DFT results

NbPtIn in P-62m, with the lattice vectors of ZrPtIn
functional: DFT (PBEsol)
DOS within ~0.2 eV of E<sub>F</sub>: 1.283 states/eV per atom

AlB<sub>3</sub>N<sub>3</sub>Sb in P-6m2, with the lattice vectors of AlB<sub>3</sub>N<sub>3</sub>As
functional: SCAN
DOS within ~0.2 eV of E<sub>F</sub>: 0.102 states/eV per atom

MnIr<sub>2</sub>Si in Fm-3m
functional: r2SCAN meta-GGA
DOS within ~0.2 eV of E<sub>F</sub>: 0.282 states/eV per atom
average Fermi velocity: 4.875 10⁵ m/s
spin polarization P close to the Fermi level: 99.81 %
maximum atom-resolved spin moment: 3.830 μ_B

Sc<sub>2</sub>Rh<sub>4</sub>CdAl in P4/mmm, with the lattice vectors of Sc<sub>2</sub>Rh<sub>4</sub>TlAl
functional: rev-vdW-DF2
DOS within ~0.2 eV of E<sub>F</sub>: 0.334 states/eV per atom

URe2 in Fd-3m
functional: HSE06 hybrid DFT
DOS within ~0.2 eV of E<sub>F</sub>: 1.049 states/eV per atom
spin polarization P close to the Fermi level: -9.88 %
maximum atom-resolved spin moment: 1.448 μ_B

BaMgCu<sub>2</sub>P<sub>2</sub> in P-3m1, +3% isotropic strain within the (10-10) plane
functional: HSE06 hybrid DFT
DOS within ~0.2 eV of E<sub>F</sub>: 0.050 states/eV per atom

Cd<sub>3</sub>In in Pm-3m, +0.8% isotropic strain within the (001) plane
functional: DFT (PBEsol)
DOS within ~0.2 eV of E<sub>F</sub>: 0.339 states/eV per atom
average Fermi velocity: 14.29 10⁵ m/s
mean in-plane normal stress in the tension-positive convention: 0.570 GPa

TaCu in R-3m
functional: HSE12s
DOS within ~0.2 eV of E<sub>F</sub>: 0.595 states/eV per atom
average Fermi velocity: 6.759 10⁵ m/s